Simulation summary

With MACE-MPA-0 (machine-learned potential), we obtain for LaRh6In5 (Cmmm) a bulk modulus B of 127 GPa.

Calculations on Ag_Zn in chalcopyrite zinc tin arsenide (1 in 8) with rev-vdW-DF2 (remark: doubtful: it includes the strain energy of another functional's geometry) yield a ΔE_sub of 1.19 eV.

Calculations on Se substituting for Te in Ag2CdSnTe4 (I-42m) (1 in 16) with DFT (r2SCAN) yield a ΔE_sub of -0.22 eV.

With DFT (LDA), we obtain for Al substituting for Ge (site 3 of 7) in Ge7C (Pm) (1 in 28) an average DOS within approximately ±0.4 eV of the Fermi level of 0.125 states/eV per atom.